Calculated properties

## monoclinic K3Cu2CrCl9 (space group C2/m, monoclinic)
r2SCAN+U results
μ_0M: 0.13 T
spin polarization P at the Fermi energy: -100 %

## tetragonal Ce2NiN2 (space group I4/mmm, tetragonal)
r²SCAN results
DOS at E_F: 0.64 per eV per atom

## orthorhombic Cs2Mn3Se4 (space group Ibam, orthorhombic)
r2SCAN+rVV10 results
energy separation to the next valence band of the same spin: 0.01 eV

## orthorhombic LaPtCu2Ga2 (space group Cmmm, orthorhombic)
r²SCAN results
unscreened Drude plasma energy: 5.31 eV
smallest principal value of unscreened ħω_p: 4.60 eV
lowest-energy plasmon: 13.84 eV
−ε_1/ε_2 at 633 nm: 0.37
total solar absorptance of an opaque surface: 38 %
visible light transmission (VLT) through a 10 nm film: 34 %

## CoNi3Rh3 (space group P63/m)
r²SCAN results
local magnetic moment on Co: 2.22 Bohr magnetons
local magnetic moment on Ni: 0.99 Bohr magnetons
local magnetic moment on Rh: 1.03 Bohr magnetons

## monoclinic Tl3GdBr6 (space group C2, monoclinic), 155Gd Mössbauer parameters
r2SCAN+rVV10 results
isomer shift δ at the Gd site referred to a source embedded in SmPd3: 0.53 mm/s
quadrupole coupling eQV_zz at the Gd site: 0.45 mm/s
electric field gradient V_zz at Gd: 1.03 ×10²¹ V/m²
Gd-site field-gradient asymmetry parameter: 0.82

## orthorhombic RbInOSe (space group Pmc21, orthorhombic)
r2SCAN+rVV10 shifted to the HSE06 gap results
calculated absorption onset energy minus bandgap: 0.28 eV
direct absorption edge (α = 10 μm⁻¹): 3.46 eV
direct absorption coefficient at 589 nm: 0.00 per μm
ideal solar cell efficiency for a 0.5 μm thick absorber with direct absorption only: 6.1 %

## monoclinic CoPtGe (space group P21/m, monoclinic)
r²SCAN results
magnetization M: 0.48 μ_B/atom

## monoclinic Cs3LuV2O8 (space group P21/m, monoclinic)
r²SCAN results
V 3d orbital occupancy per atom: 3.0
occupied V 3d band center relative to the valence band maximum: -2.74 eV
O 2p orbital occupancy per atom: 4.9
occupied O 2p band center relative to the valence band maximum: -1.67 eV

## monoclinic tellurium trioxide (space group C2/m, monoclinic)
r2SCAN+rVV10 results
electric field gradient V_zz at Te: 5.82 ×10²¹ V/m²
Te-site field-gradient asymmetry parameter: 0.09

## Na2NiInO4 (space group P2/m)
r2SCAN+U results
mean Bader atomic volume of sodium: 7.7 Å³
mean Bader atomic volume of nickel: 8.3 Å³
mean Bader atomic volume of indium: 11.5 Å³
mean Bader atomic volume of oxygen: 13.5 Å³

## Rb3TiCl6 (space group P-1)
HSE06 results
maximum absolute site-projected moment within Ti spheres: 0.82 Bohr magnetons

## tetragonal La2CuAu3Ge4 (space group P-4m2, tetragonal)
r²SCAN results
volume per atom: 20.4 Å3/atom

## monoclinic KNd2NbO6 (space group C2/m, monoclinic)
HSE06 results
remark: 4f levels left out
calculated band gap E_g: 5.14 eV

## tetragonal Ba2SnTe2F2 (space group P-4m2, tetragonal)
r2SCAN+rVV10 results
mean Bader atomic volume of barium: 26.0 Å³
mean Bader atomic volume of tin: 33.3 Å³
mean Bader atomic volume of tellurium: 48.9 Å³
mean Bader atomic volume of fluorine: 15.1 Å³

## orthorhombic MgRuSb (space group Pnma, orthorhombic)
r²SCAN results
interband contribution to ε_2 at 0.5 eV: 32
interband contribution to ε_2 at 0.75 eV: 17
interband contribution to ε_2 at 1 eV: 18
interband contribution to ε_2 at 1.25 eV: 24
interband contribution to ε_2 at 1.5 eV: 23
interband contribution to ε_2 at 2 eV: 15

## cubic Sr3Ir4Al4 (space group I-43m, cubic)
r²SCAN results
wavelength of the dip in R(λ): 400 nm
reflectivity at the dip wavelength: 21 %

## hexagonal CoNi6Cu2 (space group P-6m2, hexagonal)
r²SCAN results
fractional change in magnetic moment per fractional change in volume: 0.78
bulk modulus: 200 GPa

## monoclinic SrAgGe2O6 (space group C2/c, monoclinic)
r²SCAN results
nearest-neighbour Ge–O distance: 1.73 Å
nearest-neighbour Ag–O distance: 2.10 Å
nearest-neighbour Sr–O distance: 2.42 Å

## orthorhombic CsCeMnO3 (space group Cmcm, orthorhombic)
r2SCAN+U results
electric field gradient V_zz at Cs: 7.56 ×10²¹ V/m²
Cs-site field-gradient asymmetry parameter: 0.17
magnitude of the Cs quadrupole coupling constant: 0.627 MHz
highest pure quadrupole resonance frequency of cesium: 0.134 MHz
electric field gradient V_zz at Mn: -8.70 ×10²¹ V/m²
Mn-site field-gradient asymmetry parameter: 0.74

## orthorhombic BaSr2Au (space group Cmcm, orthorhombic)
r2SCAN+rVV10 results
Ba 5p orbital occupancy per atom: 6.0
normalized first moment of the occupied Ba 5p projected density of states about E_F: -14.52 eV
Au 5d orbital occupancy per atom: 9.8
normalized first moment of the occupied Au 5d projected density of states about E_F: -4.75 eV

## hexagonal RhSn (space group P63/mmc, hexagonal)
r²SCAN results
compression modulus: 147 GPa

## NaEuCu2F8 (space group I422)
r2SCAN+U results
F 2p orbital occupancy per atom: 5.6
occupied F 2p band center relative to the valence band maximum: -2.75 eV

## orthorhombic Ba2Pd2Sn (space group Fdd2, orthorhombic)
r²SCAN results
interband contribution to ε_2 at 3 eV: 9.2
interband contribution to ε_2 at 5 eV: 5.1